Calculated properties

Ca5Ga4 (C2/m); r2SCAN; unscreened free-electron (Drude) plasma energy: 2.56 eV; minimum unscreened plasma energy over polarizations: 2.00 eV; lowest plasmon energy: 11.85 eV; quasi-static Q_LSPR (−ε1/ε2) at 633 nm: 0.31; solar absorptance at zero transmittance: 45 %; luminous transmittance T_lum for a 10 nm thin film: 33 %
Ga3Sn4 (C2/m); r2SCAN; unscreened free-electron (Drude) plasma energy: 9.45 eV; minimum unscreened plasma energy over polarizations: 9.39 eV; lowest plasmon energy: 13.70 eV; quasi-static Q_LSPR (−ε1/ε2) at 633 nm: 2.8; solar absorptance at zero transmittance: 10 %; luminous transmittance T_lum for a 10 nm thin film: 13 %
Ba2MoN3 (Cmce); r2SCAN; unscreened free-electron (Drude) plasma energy: 2.10 eV; minimum unscreened plasma energy over polarizations: 1.10 eV; lowest plasmon energy: 10.15 eV; solar absorptance at zero transmittance: 70 %; luminous transmittance T_lum for a 10 nm thin film: 80 %; spectral width of the hyperbolic regime: 0.28 eV
Ti3CrIn2C2 (P3m1); r2SCAN; unscreened free-electron (Drude) plasma energy: 3.37 eV; minimum unscreened plasma energy over polarizations: 1.30 eV; lowest plasmon energy: 15.24 eV; solar absorptance at zero transmittance: 47 %; luminous transmittance T_lum for a 10 nm thin film: 22 %; spectral width of the hyperbolic regime: 0.06 eV
Y8GeTe3S3 (R-3m); r2SCAN+rVV10; unscreened free-electron (Drude) plasma energy: 2.21 eV; minimum unscreened plasma energy over polarizations: 1.53 eV; lowest plasmon energy: 16.29 eV; solar absorptance at zero transmittance: 54 %; luminous transmittance T_lum for a 10 nm thin film: 46 %; spectral width of the hyperbolic regime: 0.00 eV
Ir3Zn2Ga (Cmmm); r2SCAN; unscreened free-electron (Drude) plasma energy: 7.13 eV; minimum unscreened plasma energy over polarizations: 7.06 eV; lowest plasmon energy: 20.05 eV; solar absorptance at zero transmittance: 37 %; luminous transmittance T_lum for a 10 nm thin film: 37 %; spectral width of the hyperbolic regime: 0.00 eV
BaCaCuTe3 (Cmcm); r2SCAN+rVV10; unscreened free-electron (Drude) plasma energy: 1.91 eV; minimum unscreened plasma energy over polarizations: 1.17 eV; lowest plasmon energy: 13.32 eV; solar absorptance at zero transmittance: 73 %; luminous transmittance T_lum for a 10 nm thin film: 88 %; spectral width of the hyperbolic regime: 0.00 eV
LaMn3Ti4O12 (Im-3); r2SCAN+U; unscreened free-electron (Drude) plasma energy: 1.61 eV; lowest plasmon energy: 0.92 eV; energy width of the transparent range above the plasmon: 0.85 eV; solar absorptance at zero transmittance: 81 %; luminous transmittance T_lum for a 10 nm thin film: 77 %; average interband ε₂ between 800 and 2500 nm: 2.5